DFT results

When CFC(O)O adsorbed on Ir(111) is calculated with r²SCAN+rVV10//rev-vdW-DF2 (remark: the same calculation in rev-vdW-DF2 missed its lab check), the ΔE_form (ref. H2O(g), CH4(g), HF(g), H2(g)) is 3.92 eV.
When atomic carbon adsorbed on ruthenium (0001) with CO preadsorbed at 9.8 per nm² (periodic surface cell of 1.02 square nanometres) is calculated with optB88-vdW//rev-vdW-DF2 (remark: the same calculation in rev-vdW-DF2 missed its lab check on clean surfaces), the formation energy referenced to gas-phase CH4 and H2 is 1.71 eV and the shift in adsorption energy vs. the clean surface (positive if weaker) is 0.56 eV.